First-principles data

| Formula | System | Theory | r_min(C–S), charge state q = +2 [Å] | off-centre displacement of the C atom at charge +2 [Å] | r_min(C–S), charge state q = +1 [Å] | off-centre displacement of the C atom at charge +1 [Å] | r_min(C–S), charge state q = 0 [Å] | off-centre displacement of the C atom at charge 0 [Å] |
|---|---|---|---|---|---|---|---|---|
| hawleyite (CdS) | C_{Cd} | r2SCAN | 1.71 | 0.87 | 1.78 | 0.71 | 1.69 | 1.94 |